crystal	symmetry	functional	magnetic moment [Bohr magnetons per atom]
BaCaMn2Ge2	P4/nmm	r2SCAN meta-GGA	0.0
Ni3Sc4Ge4	C2/m	r2SCAN meta-GGA	0.0
Rb2GeBr6	Fm-3m	rev-vdW-DF2	0.0
CrSrSiO4	C2/c	r2SCAN+U	0.0